Ca2TiVO6 (#14) was studied in HSE06, where its volume equals 10.9 Å³/atom.
Ca5Y2O7 (I4/mmm) was studied in r²SCAN, where its volume equals 13.8 Å³/atom.
Within r²SCAN, Th2PO2 (P-3m1) is found to have a volume of 19.1 Å³/atom.
Within PBEsol, NaPt8 (#164) is found to have a volume of 15.0 Å³/atom.
Within r²SCAN+rVV10, TiNbV2O9I (#85) is found to have a volume of 15.7 Å³/atom.
Within r²SCAN, CaHf2N2 (#166) is found to have a volume of 15.3 Å³/atom.
Within r²SCAN+D4, RaBON (#161) is found to have a volume of 16.5 Å³/atom.
Within r²SCAN+rVV10, Ge7Se12F4 (#81) is found to have a volume of 24.4 Å³/atom.
Within HSE06, ZnBe2O3 (#43) is found to have a volume of 8.3 Å³/atom.
Within r²SCAN, NbB2 (#164) is found to have a volume of 9.9 Å³/atom.
Within HSE06, KCuThSeS2 (Cmcm) is found to have a volume of 26.9 Å³/atom.
Within r²SCAN+U+rVV10, FeGaO3 (#148) is found to have a volume of 9.9 Å³/atom.
Within r²SCAN, Ti2Ta3W2N8 (#194) is found to have a volume of 10.7 Å³/atom.
Within r²SCAN+rVV10, Sc3Te4 (#65) is found to have a volume of 28.1 Å³/atom.
Within r²SCAN+rVV10, AlGeTe (#164) is found to have a volume of 28.1 Å³/atom.
Within r²SCAN, Ba2Ni2GaP (Cmc21) is found to have a volume of 24.0 Å³/atom.
Within r²SCAN+U, MoTeO6 (#7) is found to have a volume of 12.1 Å³/atom.
Within r²SCAN+D4, Ta52SiSe26 (P4) is found to have a volume of 20.2 Å³/atom.
As15Te2S16Br15 (#1) (spin-paired calculation) was studied in HSE06+D3, where its volume equals 24.4 Å³/atom.
Within r²SCAN, MgZnSiO4 (#24) is found to have a volume of 11.3 Å³/atom.
ZrAl4C4 (#164) was studied in HSE06, where its volume equals 11.7 Å³/atom.
Within r²SCAN+rVV10, Ta7Se2S (#12) is found to have a volume of 17.9 Å³/atom.
Ce6SiO12 (#148) was studied in PBEsol, where its volume equals 13.9 Å³/atom.
Within r²SCAN+rVV10, Sc4Ge7Cl (#63) is found to have a volume of 18.4 Å³/atom.